DFT results

At the MN15-L level, NiPbH$_{6}$ (space group R$\bar{3}$m) shows a calculated band gap of 2.93 eV.
According to DD-RSH-CAM, SrPtCl$_{6}$ (space group R$\bar{3}$m) has a calculated band gap of 3.76 eV.
According to HSEsol, W$_{2}$N$_{3}$I$_{3}$ (space group Pm) (keeping the U$_{2}$N$_{3}$I$_{3}$ lattice) has a calculated band gap of 0.55 eV.
According to HSE06, Sn$_{2}$W$_{2}$S$_{3}$Se$_{5}$ (space group P3m1) has a calculated band gap of 0.00 eV.
At the HISS level, Hf$_{2}$TiV$_{2}$Se$_{10}$ (space group P$\bar{3}$m1) shows a calculated band gap of 0.00 eV.
At the optB88-vdW level, TiIn$_{7}$ (space group Fm$\bar{3}$m) shows a calculated band gap of 0.00 eV.
According to AM05, FePd$_{5}$ (space group P4/mmm) has a calculated band gap of 0.00 eV.
According to revTPSS, CrMo$_{3}$ (space group Fm$\bar{3}$m) (pressure: 5 GPa) has a calculated band gap of 0.00 eV.